Formula & Space group & Case & Functional & Result \\
\hline
SSeW & P-6m2, #187 & (2,2) superlattice & PBE+D3(BJ) & Hill-averaged shear modulus G$_H$ 47.58 GPa; E$_{Hill}$ 113.6 GPa; Poisson's ratio (Voigt–Reuss–Hill average) 0.194 \\
mercury magnesium zinc sulfide (Hg$_2$MgZnS$_4$) & P3m1, #156 & (1,1) superlattice & PET-OMat-S (machine-learned potential) & Hill-averaged shear modulus G$_H$ 20.27 GPa; E$_{Hill}$ 53.97 GPa; highest phonon frequency at q = 0 for the cell used in the calculation 352.5 cm⁻¹ \\
ordered Zr$_{0.5}$Ti$_{0.5}$S$_2$ & P-3m1, #164 & - & DFT (LDA) & Hill-averaged shear modulus G$_H$ 34.96 GPa; E$_{Hill}$ 84.38 GPa; second-order elastic constant C$_{11}$ 154.9 GPa; second-order elastic constant C$_{12}$ 31.35 GPa; second-order elastic constant C$_{13}$ 11.02 GPa; second-order elastic constant C$_{33}$ 62.68 GPa \\
intermetallic Au$_2$AgIn & Pmm2, #25 & - & PET-MAD-S 1.6 (machine-learned potential) & Hill-averaged shear modulus G$_H$ 15.20 GPa; E$_{Hill}$ 42.97 GPa \\
Ti2Ta2CN & Cmmm & 1 + 1 superlattice & PET-OMat-S (machine-learned potential) & Hill-averaged shear modulus G$_H$ 111.7 GPa; E$_{Hill}$ 286.8 GPa; highest phonon frequency at q = 0 for the cell used in the calculation 730.6 cm⁻¹ \\
zirconium molybdenum nitride (ZrMoN$_2$) & P-6m2, #187 & - & PET-MAD-S 1.6 (machine-learned potential) & Hill-averaged shear modulus G$_H$ 145.2 GPa; E$_{Hill}$ 364.1 GPa; second-order elastic constant C$_{11}$ 439.3 GPa; second-order elastic constant C$_{12}$ 180.4 GPa; second-order elastic constant C$_{13}$ 121.0 GPa; second-order elastic constant C$_{33}$ 499.9 GPa \\
copper scandium aluminum oxide (Cu$_2$ScAlO$_4$) & P-6m2, #187 & (2,2) superlattice & MACE-MPA-0 (machine-learned potential) & Hill-averaged shear modulus G$_H$ 49.92 GPa; E$_{Hill}$ 133.6 GPa; Poisson's ratio (Voigt–Reuss–Hill average) 0.338; polycrystalline longitudinal sound velocity 6.616 km/s; transverse sound velocity v$_t$ of the polycrystalline aggregate 3.273 km/s; Debye temperature derived from elastic moduli 481.6 K \\
In$_3$PSb$_2$ & P3m1, #156 & - & PET-OMAD-S (machine-learned potential) & Hill-averaged shear modulus G$_H$ 20.67 GPa; E$_{Hill}$ 54.00 GPa; second-order elastic constant C$_{11}$ 77.51 GPa; second-order elastic constant C$_{12}$ 31.75 GPa; second-order elastic constant C$_{13}$ 28.13 GPa; second-order elastic constant C$_{33}$ 87.07 GPa \\
intermetallic Ba$_2$AgAuBi$_2$ & P-3m1, #164 & (2,2) superlattice & DFT (PBE) & Hill-averaged shear modulus G$_H$ 21.12 GPa; E$_{Hill}$ 53.01 GPa; Poisson's ratio (Voigt–Reuss–Hill average) 0.255; polycrystalline longitudinal sound velocity 2.813 km/s; transverse sound velocity v$_t$ of the polycrystalline aggregate 1.614 km/s; Debye temperature derived from elastic moduli 164.7 K \\
yttrium gold tin germanide (Y$_2$Au$_2$SnGe) & P3m1, #156 & (1,1) superlattice & PET-OMat-S (machine-learned potential) & Hill-averaged shear modulus G$_H$ 41.32 GPa; E$_{Hill}$ 106.3 GPa; highest phonon frequency at q = 0 for the cell used in the calculation 182.1 cm⁻¹; Poisson's ratio (Voigt–Reuss–Hill average) 0.286; polycrystalline longitudinal sound velocity 3.838 km/s; transverse sound velocity v$_t$ of the polycrystalline aggregate 2.101 km/s \\
GaBP2O8 & P-4 & 1 + 1 superlattice & DFT (PBEsol) & Hill-averaged shear modulus G$_H$ 28.00 GPa; E$_{Hill}$ 67.93 GPa; Poisson's ratio (Voigt–Reuss–Hill average) 0.213; polycrystalline longitudinal sound velocity 5.063 km/s; transverse sound velocity v$_t$ of the polycrystalline aggregate 3.058 km/s; Debye temperature derived from elastic moduli 433.7 K \\
Br$_3$Cd$_2$Cl$_3$Cs$_2$ & R-3m, #166 & (1,1) superlattice & PET-MAD-S 1.6 (machine-learned potential) & Hill-averaged shear modulus G$_H$ 15.45 GPa; E$_{Hill}$ 39.61 GPa; Poisson's ratio (Voigt–Reuss–Hill average) 0.282; polycrystalline longitudinal sound velocity 3.390 km/s; transverse sound velocity v$_t$ of the polycrystalline aggregate 1.869 km/s; Debye temperature derived from elastic moduli 196.5 K \\